Simulation summary

GeSi7 (space group P-43m); r²SCAN (remark: doubtful: it includes the strain energy of another functional's geometry); relative energy vs. the P1 polymorph 0.28 meV per atom